Calculated properties

Co1 Cr1 Ga1 O4 (P4<sub>1</sub>22, tetragonal)
functional: r2SCAN+U
principal EFG component V<sub>zz</sub> at the Co site: 0.049 ×10²¹ V/m²
η<sub>Q</sub>(Co): 0.49
magnitude of C<sub>Q</sub>(Co): 0.497 MHz
highest pure quadrupole resonance frequency of cobalt: 0.104 MHz
principal EFG component V<sub>zz</sub> at the Ga site: -1.98 ×10²¹ V/m²
η<sub>Q</sub>(Ga): 0.01

Ba3CuNb2O9 (C2/m)
functional: DFT (r2SCAN)
hole effective mass along b: 0.88 m_0
m<sub>h</sub>* at 19° from [10−1]: 1.2 m_0

Ca2 O6 Ta1 V1 (P2<sub>1</sub>/c, monoclinic)
functional: r2SCAN+U
hole effective mass along b: 8.5 m_0
m<sub>h</sub>* at 8° from [10−1]: 9.0 m_0
m<sub>h</sub>* at 27° from [101]: 13 m_0

Ba1 Ca1 Hg1 Sb2 (Cmc2<sub>1</sub>, orthorhombic)
functional: r2SCAN+rVV10 shifted to the HSE06 gap
refractive index n<sub>a</sub> at 589 nm: 4.64
b-axis refractive index at 589 nm: 4.60
refractive index along the c axis at 589 nm: 4.70